DFT results

## CoNi2AuN (P2/m), O substituting for N, 1 in 6
DFT (PBEsol) results
ΔE_sub: -0.82 eV

## In2La6Sb, (10-10)-cut slab, ~8 Å thick, indexed on the ordered crystal's axes
r2SCAN meta-GGA results
computed energy band gap: 0.00 eV

## orthorhombic TiSc2SrO6 (Pmn21)
HSE06 hybrid DFT results
computed max. energy gap near EF: 4.933 eV
computed energy gap between occupied and unoccupied states: 4.933 eV

## tetragonal Bi2Zr4Sb (I-42d), point defect Sn_Sb, on 1 of 4 sublattice sites
HSE06 hybrid DFT results
remark: doubtful: it includes the strain energy of another functional's geometry
ΔE_sub: 0.49 eV

## ScRh3Si7 (R-3c)
r2SCAN meta-GGA results
a-axis length: 7.528 Å
lattice parameter c: 19.63 Å
measured: a = 7.506, c = 19.691 Å (X-ray diffraction)

## trigonal Zn6Au3Ca2 (P31m), neutral point defect V_Au, 33-atom simulation cell
SOGGA results
DOS within ~0.4 eV of EF: 0.425 states/eV per atom

## triclinic Cu13Au2 (P-1), point defect Hg_Au, on 1 of 4 sublattice sites
r2SCAN+SOC results
DOS within ~0.4 eV of EF: 0.286 states/eV per atom

## triclinic IrLi2Br5Cl (P1)
rev-vdW-DF2 results
DOS within ~0.4 eV of EF: 0.660 states/eV per atom
formation energy referenced to the R-3 phases of Li2IrCl6 and Li2IrBr6: 0.774 meV atom⁻¹